1. reactant complex of the gas-phase addition MoO2Br2 + SiH3N(CH3)2 → MoO(N(CH3)2)(SiH3O)Br2, spin multiplicity 1: ωB97M-V//ωB97X-D3(BJ) (remark: not checked against measurements) H(298 K) − ΣH(free reactants, 298 K) -58.1 kJ/mol
2. GaAl3P4 [P-43m], Ir on Ga's site, an ordered alloy: r²SCAN (remark: the spin is unsure) number of unpaired spins in charge state +2 0.0, number of unpaired spins in charge state +1 1, number of unpaired spins in charge state -1 3, m_loc(Ir), q = +1, PAW-sphere projection 0.37 Bohr magnetons, m_loc(Ir), q = -1, PAW-sphere projection 1.23 Bohr magnetons
3. α-quartz SiO2 [P3221], Al on Si's site next to S on O's site, charge 0, spin 1/2, about C1 symmetry, nucleus: Si with 3 O at 1.59 to 1.60 Å and 1 S at 2.12 Å, 2.12 Å from the atom with the most spin: r2SCAN on HSE06 geometries (remark: the isotropic part lacks core polarization) ²⁹Si Fermi contact term 26.8 MHz, anisotropic ²⁹Si hyperfine constant b (A∥ = a + 2b) 0.64 MHz
4. hafnium(IV) oxide (HfO2), recoiling Hf atom, baddeleyite-type monoclinic phase, a < b < c, β = 99°, 7 O neighbours, 192 atoms at 0 K, PKA launched ≈3° from [010], at 38° to the closest bond vector, impact parameter 1.3 Å to the O atom 1.6 Å along the path, one run with a 42.8 eV PKA: r2SCAN molecular dynamics time of maximum E_pot 115.0 fs, distance of the primary knock-on atom (PKA) from its initial position when the potential energy is highest 3.71 Å, closest approach between any two hafnium atoms in the cell 2.17 Å, Hf–O distance of closest approach in the simulation cell 1.66 Å, closest approach between any two oxygen atoms in the cell 1.99 Å
5. amorphous indium zinc oxide with an atomic In:Zn ratio of 1:1, O atom (bonded to 1 In and 3 Zn; to 2 In and 2 Zn without the defect; 2.40 Å from the defect) at an O vacancy holding one H (charge +1; as H on metal; the missing O was bonded to 2 In and 2 Zn; nearest metals Zn at 1.9 Å, In at 2.1 Å, In at 2.2 Å, Zn at 2.3 Å and Zn at 3.0 Å): LAK on r2SCAN geometries (remark: such values missed their lab check; a learned potential made the glass) NQCC C_Q for ¹⁷O -2.37 MHz
6. bare tetragonal SrTiO3(001), TiO2-ended, etch step *TiCl + HCl(g) → *TiCl-Cl + H (on 1 O) (HCl splitting its H-Cl bond; once the site has reacted with 1 HCl), 1.21 nm² cell: r2SCAN+rVV10 (remark: not checked against measurements) E_ads before reaction (negative = bound) -0.91 eV
7. bare TiN(100), C atom (in C6H14N; bonded to H, N and 2 C; one of 2 alike) of the adsorbed product of the step SiH3(NiPr2) → SiH3* + NiPr2*, coverage 0.86 per nm²: RPBE ΔSCF on r2SCAN+rVV10 geometries (remark: not checked against measurements; the product may have lower forms; the hole is probably overscreened in this small cell) core-level C 1s binding-energy shift (relative to C bonded to H, N and 2 C in gaseous SiH3(NiPr2), after adding the adsorbate-free surface's work function) -2.36 eV
8. hexagonal lanthanum sesquioxide, nearest-neighbor Ge(La)–Ge(La) pair, charge -1, spin 1/2, about C1 symmetry, nucleus: La with 7 O at 2.30 to 2.93 Å, 3.82 Å from the atom with the most spin: HSE06 (remark: this charge is never the stable one) net unpaired spin inside the atomic Voronoi polyhedron 0.007 electrons, s-orbital spin population in the atom's PAW sphere 0.001 electrons, p-projected spin magnetization within the atom's PAW sphere 0.001 electrons, d contribution to the site's PAW-sphere spin magnetisation 0.003 electrons, f-electron spin density integrated over the atomic PAW sphere 0.001 electrons
9. molybdenum (Mo) [Im-3m, No. 229], Si-C pair (Si on Mo's site and interstitial C), 108-site supercell, pair distance 1.82 Å, no shared host neighbors, C coordinated to 5 Mo: RPBE on rescaled r2SCAN geometries (remark: not checked against measurements; the interaction reaches far, so further shells and periodic images may matter) binding energy Eb (positive values indicate an attractive interaction) 0.575 eV
10. amorphous GeSe with one added W atom, midgap Fermi level: HSE06 on r2SCAN geometries (remark: not checked against measurements; a learned potential made the glass; no lower charge was tried) most stable charge state 0.00 e
11. CCCHCO(a) → CHCC(a) + CO(a) on the rhodium (100) surface: harmonic transition-state theory on r2SCAN+rVV10//rev-vdW-DF2 (remark: the same calculation in rev-vdW-DF2 missed its lab check on barriers) log10 of the rate constant of the forward reaction in s⁻¹ at 200 °C 8.0, log10 of the rate constant of the forward reaction in s⁻¹ at 300 °C 8.9, log10 of the rate constant of the forward reaction in s⁻¹ at 400 °C 9.5, log10 kb (s⁻¹ per site, unit coverages) at 300 °C 3.6
12. (2×1)-reconstructed Ge(100) surface with each dimer atom capped by a single H, ordered monolayer of the alkene C8H3F5 (Ge-H* + R-CH=CH2 → Ge-CH2CH2R*, R = pentafluorophenyl), areal density 3.13 nm⁻², 2-molecule supercell: rev-vdW-DF2 (remark: this kind of calculation missed its lab check; such changes were mostly too negative) ΔWF upon coating (vacuum-level offset, band bending not included) 0.59 eV
13. aqueous [Fe(C3H2O4)3]³⁻, octahedral, sextet, ligand bound by 6 carboxyl O; ligand, in any protonation state: malonate: B3LYP-D4/C-PCM with no outer waters Fe–O(carboxy) bond length, shortest 2.019 Å, largest distance from Fe to a coordinated carboxyl O atom 2.030 Å
14. TaC [Fm-3m], randomly placed F atoms on C sites, 12.0 per 100 lattice sites, or 24% of the C sites: GGA-PBEsol (remark: the lattice partly rebuilt itself on relaxing) density of states at the Fermi level 0.34 states/(eV atom)
15. WCl5 adsorption on fluorinated bixbyite Y2O3(111), bridging F coverage 3.1 nm⁻², molecular adsorbate, areal density 0.52 nm⁻²: rev-vdW-DF2//r2SCAN+rVV10 (remark: not checked against measurements) binding energy to the surface (negative if bound) -2.97 eV
16. an O vacancy with added 2 F near the interface of SiO2 on the polar faces of 4H-SiC, 0.7 Å into the amorphous SiO2 from interface 2, the C face, (000-1), of 4H-SiC against SiO2: HSE06 (remark: one site in one model; its depth differs with its charge) net spin moment of the cell at charge -2 0.00 Bohr magnetons
17. first intermediate in the aqueous cleavage of the Si-Si bond of Si(OH)-Si at a corner of a ten-atom cage cut from silicon and capped with H, as on a (111) face (a cluster model of silicon) by F⁻ with NH4⁺, 3 further explicit waters, etchant at 1 mol/L, its parts already together, associative path; at this point: adduct: B3LYP-D4/C-PCM r(Si–Si_leaving) 2.503 Å, new Si–F bond length 1.832 Å, bond angle between the newly attached and departing groups 175 °
18. hafnium(III) nitride (HfN) [Fm-3m, No. 225]: RPBE on rescaled r2SCAN geometries (remark: not checked against measurements) bulk ballistic G/A along [011] (T = 300 K) 1.13 ×10¹⁵ S/m²
19. wurtzite aluminium nitride, nearest-neighbor C(N)–Ca(Al) pair, +1 charge state, S = 1/2, symmetry close to Cs: r2SCAN on HSE06 geometries (remark: this charge is never the stable one) spin population summed over all Al atoms -0.01 electrons, spin population summed over all C atoms 0.00 electrons, spin population summed over all Ca atoms 0.05 electrons, spin population summed over all N atoms 0.96 electrons
20. O vacancy in the near-interface region of amorphous HfO2 on a single WS2 layer, a-HfO2 side, 3.0 Å from interface 2, site with 4 Hf nearest neighbors: r2SCAN+rVV10 (remark: one site in one model; shallow levels aren't counted; a nearby site is lower; a lower state of another sort isn't counted; a lower structure may be missing) q (stable for all EF in the 1L-WS2 gap) 2 e
21. Ni_5 on W(110)-(2×1)-O (0.5 ML, threefold hollow sites), energetically best arrangement flat on the substrate: r2SCAN+rVV10 (remark: the flat form isn't level) shortest Ni-Ni distance in the cluster 2.32 Å, d_min to surface O 1.91 Å, Bader net charge on the supported cluster (positive = electron-deficient) 0.03 e, total Hirshfeld spin moment of the cluster 2.7 Bohr magnetons, adhesion energy of the cluster to the support, without cluster relaxation energy (positive = attractive) 10.52 eV
22. Si(001)-(2×1) surface terminated with hydrogen except at the reaction site, band of the rock of GeH3 bonded to Si (mixed with the motion of the slab's own bonds; 2 modes per cell) at the reacting site after the step Ge2H6(g) → GeH3* + GeH3* (at the two atoms of one dimer (bare Si and bare Sn)), A_cell = 2.4 nm²: GGA-PBEsol (remark: not checked against measurements; the product may have lower forms; rough, from few k-points) IR intensity per cell summed over both in-plane directions 6.6 km/mol
23. the product complex of the gas-phase ligand exchange Al(N(CH3)2)3 + Si2H6 → AlH(N(CH3)2)2 + CH3N(CH3)SiH2SiH3, singlet: ωB97M-V//ωB97X-D3(BJ) (remark: not checked against measurements) H(298 K) − ΣH(free reactants, 298 K) -60.0 kJ/mol
24. intermediate of the gas-phase ligand exchange Ir(cod)Cp + AlCl3 → Ir(cod)Cl + AlCpCl2, singlet, with both the old and the new bonds; cod: 1,5-cyclooctadiene: ωB97M-V//ωB97X-D3(BJ) (remark: not checked against measurements) H(298 K) − ΣH(free reactants, 298 K) -22.9 kJ/mol
25. amorphous InGaZnO_x (In/Ga/Zn molar ratio 1/1/2), Zn atom (bonded to 4 O; 3.64 Å from the defect) at an O vacancy (charge +2; the missing O was bonded to 4 In; nearest metals In at 2.3 Å, In at 2.4 Å, In at 2.4 Å, Zn at 2.8 Å and In at 3.3 Å): r²SCAN (remark: not checked against measurements; a learned potential made the glass; includes a lasting rearrangement of the glass; without the cell's charged background, about 0.2 eV higher per unit of positive charge; with the core hole its sign may differ) initial-state Zn 1s core-level binding energy shift relative to the Zn average in the defect-free film -0.07 eV, initial-state ΔBE(Zn 1s) vs. the same atom without the defect -0.02 eV
26. anatase TiO2 [I41/amd], Ce on Ti's site: DD-RSH-CAM (remark: the carriers may be the host's own; a charge may not be stable; a further charge may be stable; not checked against measurements) highest stable charge state 3 e
27. interstitial-type O defect near the boundary of non-crystalline HfO2 on non-crystalline SiO2, d = 6.0 Å from interface 1 into a-HfO2, bonding: 2 O (q = +2), 3 Hf (q = -2): HSE06 (remark: one site in one model; the defect moves or rebonds away from this site; its depth differs with its charge) net spin moment of the cell at charge -2 0.00 Bohr magnetons, shortest bond length of the O atom, to Hf, charge state -2 2.022 Å, atomic charge of O in the intrinsic atomic orbital basis, charge state -2 -0.73 e
28. amorphous gallium zinc oxide with an atomic Ga:Zn ratio of 1:2, Zn atom (bonded to 5 O; to 4 O without the defect; 2.49 Å from the defect) at interstitial H (charge -1; as a hydroxyl; nearest metals Zn at 2.5 Å, Zn at 2.6 Å, Ga at 2.7 Å, Zn at 2.7 Å and Ga at 2.7 Å): HSE06 on r2SCAN geometries (remark: such values missed their lab check; a learned potential made the glass; metals trap two of the electrons, and in HSE06 such forms are almost never as stable as charge +1; includes a lasting rearrangement of the glass) ⁶⁷Zn quadrupolar coupling constant C_Q -27.5 MHz
29. glassy InGaZnO4, O atom (bonded to 2 Ga and 1 Zn; 3.70 Å from the defect) at an O vacancy with one H 2.7 Å away (charge -1; as H on metal; the missing O was bonded to 1 In and 2 Zn; the metals nearest to the vacant site are Zn at 1.2 Å, Zn at 1.8 Å, In at 2.3 Å, Ga at 2.9 Å and Ga at 2.9 Å): r²SCAN (remark: such values missed their lab check; a learned potential made the glass; metals trap two of the electrons, and in HSE06 such forms are almost never as stable as charge +1) NQCC C_Q for ¹⁷O 6.21 MHz, electric field gradient asymmetry parameter 0.25
30. SiH3Cl adsorbed on Si-terminated TaSi2(10-12) precovered with 9.2 Cl per nm², 1.53 nm² cell: r2SCAN+rVV10//rev-vdW-DF2 (remark: the same calculation in rev-vdW-DF2 missed its lab check on clean surfaces; the surface itself rearranges; the layer rearranges into a lower form than its reference; it may split as it lands; may include a further rebuilding of the surface; the layer is metastable; it binds differently on the clean surface) ΔE_ads relative to the clean surface (positive = weaker adsorption) 0.79 eV
31. Si on Ru's site in amorphous Ru50Ti50, mean over sites: RPBE on r2SCAN geometries (remark: not checked against measurements; a learned potential made the glass) formation energy of the substitutional atom, bulk Si and Ru references -0.95 eV
32. amorphous InGaZnO_x (In/Ga/Zn molar ratio 1/2/1), Ga atom (bonded to 5 O at 1.81 to 2.07 Å), quenched, defect-free, sample ID 7: LAK on r2SCAN geometries (remark: such values missed their lab check; a learned potential made the glass) ⁷¹Ga QCC (C_Q) 18.9 MHz